Calculated properties

BiCuW2O8 [P-1] / r2SCAN + spin-orbit coupling (remark: The undoped crystal's own electrons and holes change the coefficient by 10 μV/K or more up to 10¹⁸ per cm³ at 600 K and up to 10¹⁹ at 900 K, and the second set's often at heavier doping and lower temperature too. Those values, of which some even have their sign reversed, hang on the gap, and on giving electrons and holes the same relaxation time. r2SCAN usually makes a gap too narrow. HSE06 gives these bands a gap of 1.81 eV; The holes are so heavy that they may hop rather than move in bands, which the calculation assumes) / intrinsic Seebeck coefficient at 600 K with DOS scattering -764 μV/K / intrinsic Seebeck coefficient at 900 K with DOS scattering -516 μV/K
Ca$_2$ZnSbN [P4/mmm] / HSE06 + spin-orbit coupling / intrinsic Seebeck coefficient at room temperature with DOS scattering -7 μV/K / intrinsic Seebeck coefficient at 600 K with DOS scattering -29 μV/K / intrinsic Seebeck coefficient at 900 K with DOS scattering -35 μV/K
Nb$_3$S$_5$ [P1] / r2SCAN + spin-orbit coupling (remark: The undoped crystal's own electrons and holes change the coefficient by 10 μV/K or more up to 10²⁰ per cm³ at 300 K, up to 10²⁰ at 600 K and up to 10²⁰ at 900 K, and the second set's often at heavier doping and lower temperature too. Those values hang on the overlap, and on giving electrons and holes the same relaxation time. r2SCAN can close a real gap. HSE06 gives these bands no gap) / intrinsic Seebeck coefficient at room temperature with DOS scattering 99 μV/K / intrinsic Seebeck coefficient at 600 K with DOS scattering 85 μV/K / intrinsic Seebeck coefficient at 900 K with DOS scattering 66 μV/K
Ca$_2$Bi [I4/mmm] / r2SCAN + spin-orbit coupling (remark: The undoped crystal's own electrons and holes change the coefficient by 10 μV/K or more up to 10¹⁹ per cm³ at 300 K, up to 10²⁰ at 600 K and up to 10²¹ at 900 K, and the second set's often at heavier doping and lower temperature too. Those values, of which some even have their sign reversed, hang on the gap, and on giving electrons and holes the same relaxation time. r2SCAN usually makes a gap too narrow. HSE06 gives these bands a gap of 0.44 eV) / intrinsic Seebeck coefficient at room temperature with DOS scattering -237 μV/K / intrinsic Seebeck coefficient at 600 K with DOS scattering -196 μV/K / intrinsic Seebeck coefficient at 900 K with DOS scattering -164 μV/K